Compound; System; Theory; Remark; E(Ga at site) − E(Ga at mid-film), negative if favorable [eV per Ga]
a free-standing (100) film of 6 cation layers cut from polar orthorhombic (Pca21) ZrO2; polar axis c, 1×2 cell, bare, doped with 2 Ga for Zr and 1 O vacancy per 51 Å² cell, dopants in the second cation layer; LDA on r2SCAN+rVV10 geometries; "the same calculation in r2SCAN+rVV10 missed its lab check; includes the doped film's leaving its phase; the doped film is only metastable with the dopants in the middle"; -0.701
unsupported (10-10) nanosheet of 6 cation layers taken from the wurtzite polymorph of ZnO (P6_3mc); 2×1 cell, bare, 1 Ga on Zn sites and 1 N on O sites per 34 Å² cell, dopants in the second cation layer; LDA on r2SCAN+rVV10 geometries; the same calculation in r2SCAN+rVV10 missed its lab check; -0.134
free-standing α-Al2O3(0001) thin film (corundum, R-3c, 7 cation layers); 2×2 surface cell of 78 Å² with 1 Ga on Al sites in the outermost cation layer, unterminated, Miller indices referred to a 4.8 × 4.8 × 13.0 Å cell; one-shot HSE06 on r2SCAN+rVV10 orbitals and geometries; the same calculation in r2SCAN+rVV10 missed its lab check; -0.591